DFT results

r²SCAN run on NTi (Fm3̄m), substitutional Cr impurity at the Ti site (Cr_Ti) (remark: not checked against measurements) finished: Cr impurity formation energy, referenced to bulk Cr and bulk Ti = 2.47 eV
r2SCAN+rVV10 on r2SCAN geometries run on interstitial Sn in amorphous ZrO₂, +1 charge state, Fermi level at the middle of the gap, averaged over supercells using the most stable site in each (remark: not checked against measurements; a learned potential made the glass; charge or spin leaves the guest in some cells) finished: solution energy relative to bulk Sn = 1.13 eV, insertion energy relative to an isolated Sn atom = -2.26 eV